DFT results

| Formula | Symmetry | Method | Mean atomic volume [Å^3/atom] |
|---|---|---|---|
| GeSSe | P3m1 | r²SCAN+D3(BJ) | 21.2 |